Computed values

| compound | space group | theory | computed energy gap [eV] |
|---|---|---|---|
| LiN3 | C2/m | DFT (r2SCAN) | 4.14 |
| monoclinic Al4 As3 In2 P1 Sb2 | C2 | DFT-PBEsol | 0.47 |